Calculated properties

Compound & Space group & Method & Shear modulus [GPa] & Young's modulus [GPa] & Poisson ratio (ν) & Density [g/cc] & Bulk modulus B [GPa] & Universal elastic anisotropy (AU) \\
\hline
intermetallic Ca₂Pt₂Sn & C2/c, monoclinic & r2SCAN meta-GGA & 34.2 & 89.8 & 0.31 & 8.66 & 79.3 & 0.35 \\
Al4SnO7 & Pmn21 & r2SCAN meta-GGA & 37.4 & 91.0 & 0.22 & 3.46 & 51.7 & 0.60 \\
Pb₃SnTe₄ (lead tin telluride) & Pm-3m, cubic & r²SCAN+rVV10 & 28.4 & 70.3 & 0.24 & 7.72 & 45.1 & 2.5 \\
ErRu₂P₂ (erbium ruthenium phosphide) & I4/mmm, tetragonal & r2SCAN meta-GGA & 110 & 276 & 0.25 & 9.37 & 183 & 0.22 \\
C22H24N2O6S & P1 & r²SCAN+rVV10 & 4.8 & 12.7 & 0.32 & 1.42 & 11.5 & 1.8 \\
Ba₆As₃O & Cmc2₁, orthorhombic & r²SCAN+rVV10 & 9.7 & 26.2 & 0.34 & 4.64 & 27.9 & 1.0 \\
intermetallic WMoNi₆ & Pmm2, orthorhombic & r2SCAN meta-GGA & 103 & 273 & 0.33 & 11.4 & 264 & 0.49 \\
C₆H₆AgBF₄N₄ & Pc, monoclinic & r²SCAN+rVV10 & 6.3 & 16.7 & 0.33 & 2.38 & 15.0 & 9.1 \\
MnGa₂WO₈ (manganese gallium tungsten oxide) & Cmmm, orthorhombic & r²SCAN+U & 109 & 277 & 0.28 & 6.87 & 194 & 2.0 \\
Fe₂Sr₃Ge₃O₁₂ & Ia-3d, cubic & r²SCAN+U & 71.9 & 183 & 0.28 & 5.16 & 136 & 0.05 \\
ScRuGa3 & Pm-3m & r2SCAN meta-GGA & 63.8 & 165 & 0.29 & 7.37 & 131 & 1.2 \\
FeAuF₆ (iron gold fluoride) & R-3, rhombohedral & r²SCAN+U & 22.9 & 52.6 & 0.15 & 5.66 & 20.8 & 5.6 \\
intermetallic ScZr₂Mn & I4/mmm, tetragonal & r2SCAN meta-GGA & 27.1 & 72.3 & 0.34 & 5.49 & 73.6 & 4.6 \\
HfRhAu & P4/nmm & r2SCAN meta-GGA & 46.2 & 127 & 0.38 & 15.3 & 176 & 3.4 \\
intermetallic Ti₂MoGa & P4/mmm, tetragonal & r2SCAN meta-GGA & 61.8 & 163 & 0.32 & 6.89 & 151 & 0.07 \\
La₄Bi₂Sb (lanthanum bismuth antimonide) & I-42d, tetragonal & r²SCAN+rVV10 & 28.4 & 71.6 & 0.26 & 7.73 & 49.9 & 0.36 \\
CsK₂YbP₂O₈ & P-3m1, trigonal & r2SCAN meta-GGA & 36.2 & 91.0 & 0.26 & 4.38 & 57.2 & 1.3 \\
intermetallic Sc₂CrRh₉ & P4/mmm, tetragonal & r2SCAN meta-GGA & 108 & 277 & 0.28 & 10.3 & 214 & 0.59 \\
CaLa₄As₅ (calcium lanthanum arsenide) & Immm, orthorhombic & r²SCAN+rVV10 & 30.7 & 79.6 & 0.30 & 5.55 & 65.4 & 1.2 \\
Y₂FeNi₃P₄ (yttrium iron nickel phosphide) & P-4m2, tetragonal & r2SCAN meta-GGA & 68.2 & 176 & 0.29 & 6.20 & 141 & 0.19 \\
intermetallic ScPdPtIn & F-43m, cubic & r2SCAN meta-GGA & 41.4 & 114 & 0.37 & 11 & 146 & 2.5 \\
Sc₃Rh₄P₄ (scandium rhodium phosphide) & Immm, orthorhombic & r2SCAN meta-GGA & 87.5 & 226 & 0.29 & 6.78 & 179 & 0.09 \\
Y₅As₄P & I4/m, tetragonal & r2SCAN meta-GGA & 58.4 & 142 & 0.22 & 5.29 & 83.2 & 0.41 \\
PrP₃O₉ (praseodymium metaphosphate) & C222₁, orthorhombic & r2SCAN meta-GGA & 30.7 & 80.9 & 0.32 & 3.52 & 71.2 & 2.1 \\